First-principles data

According to HSE06 on r2SCAN geometries, an O atom (bonded to 3 In and 1 Zn; to 2 In and 1 Zn without the defect; 3.06 Å from the defect) at an O vacancy holding one H (charge +1; as H on metal; the missing O was bonded to 3 In and 1 Ga; nearest metals In at 2.0 Å, In at 2.2 Å, In at 2.3 Å, Ga at 2.8 Å and Zn at 3.2 Å) in a-InGaZnO (In:Ga:Zn = 3:1:2) (remark: such values missed their lab check; a learned potential made the glass; the sign means little, as η is near 1) has a ¹⁷O quadrupole coupling C_Q (eQV_zz/h) of 3.06 MHz.

According to HSE06 on r2SCAN geometries, an O atom (bonded to 2 In and 1 Ga at 1.84 to 2.14 Å) in amorphous InGaZnO4 with a low mass density of 5.24 g cm⁻³ (defect-free, quenched sample 7) (remark: such values missed their lab check; a learned potential made the glass) has a ¹⁷O quadrupole coupling C_Q (eQV_zz/h) of 5.28 MHz.

At the r2SCAN with semicore states level, an O atom (bonded to 2 In and 1 Ga at 1.77 to 2.17 Å) in amorphous In-Ga-O with In:Ga = 1:1 (defect-free, quenched sample 4) (remark: such values missed their lab check; a learned potential made the glass) shows a ¹⁷O quadrupole coupling C_Q (eQV_zz/h) of 4.73 MHz.

At the HSE06 on r2SCAN geometries level, an O atom (bonded to 3 Ga; 3.94 Å from the defect) at interstitial H (charge -1; as H on metal; nearest metals In at 1.8 Å, Ga at 1.9 Å, Ga at 3.2 Å, In at 3.3 Å and Ga at 3.7 Å) in amorphous In-Ga-O with In:Ga = 1:2 (remark: such values missed their lab check; a learned potential made the glass; usually not the lowest form at this charge) shows a ¹⁷O quadrupole coupling C_Q (eQV_zz/h) of 6.91 MHz.